Q: What does harmonic transition-state theory on rev-vdW-DF2 give for the reaction Mo(PhEt)2* → Mo(cyclo[C(CHCH3)CHCHCHCHCH])(PhEt)* + H* on Mo(110) precovered with 4.6 O per nm² (1.75 nm² cell, PhEt: ethylbenzene) (remark: this method missed its lab check on clean surfaces' barriers; may be too fast, as any rise to the separated fragments isn't counted)?
A: The log10(k_f/s⁻¹) at 200 °C is 11.7, the log10(k_f/s⁻¹) at 300 °C is 11.9 and the log10(k_f/s⁻¹) at 400 °C is 12.1.

Task: estimate the harmonic transition-state theory on rev-vdW-DF2 result for the reaction CNH2* → CNH* + H* on Ru(0001) (remark: this method missed its lab check on barriers).
Answer: log10(k_f/s⁻¹) at 200 °C 2.7, log10(k_f/s⁻¹) at 300 °C 4.6, log10(k_f/s⁻¹) at 400 °C 6.0 and 300 °C reverse rate constant per site at unit coverages, log10(k/s⁻¹) 4.5